Computed values

DyCl3 [Cmcm], (010) surface, ending in Cl over 2 Cl, from the bulk band edges by r2SCAN+rVV10 (remark: 4f levels left out) -> ionization energy 7.85 eV
rutile SnO2, gallium–vacancy pair moving on the tin sublattice, q=-5 by r2SCAN (remark: r2SCAN's barrier changed by -0.32 eV from the smaller supercell to the larger, so it may not be converged in the cell's size; The guest and the vacancy have formal charges of one sign, so they may repel, and be kept together only by the definition) -> barrier to migration in the [0 0 1] direction 2.01 eV, highest transition state energy for dopant hopping 1.87 eV, upper limit on E_mig for 3D diffusion 2.07 eV
SrMg2Sb0.476As1.524 [P-3m1], statistically disordered mixed crystal by r2SCAN+rVV10 -> mean atomic volume 26.0 Å3/atom
Co2FeAl(100) surface [P4/mmm], terminated by a half-occupied layer of Co, with FeAl beneath by r2SCAN -> work function φ 4.04 eV
Ag2BeSiS4 [I-4], aluminum substituting for beryllium, in the growth environment that most promotes this defect by r2SCAN with HSE06 band edges -> formation energy E_f of the defect with charge +1 for a Fermi level at the top of the valence band -0.88 eV, formation energy E_f of the defect with charge 0 for a Fermi level at the top of the valence band 2.29 eV, formation energy E_f of the defect with charge -1 for a Fermi level at the top of the valence band 5.20 eV
YCo4B4(100) surface [P42/nmc], B-terminated, with a half-occupied layer of Co and YCo2B2 beneath by r2SCAN -> E_surf 2.83 J/m²
MoP2 [Cmc21], (100) surface, ending in MoP2 over MoP2 by r2SCAN -> E_surf 2.43 J/m²
BaMn2O(PO4)2 [C2] by r2SCAN+U -> mean atomic volume 13.3 Å3/atom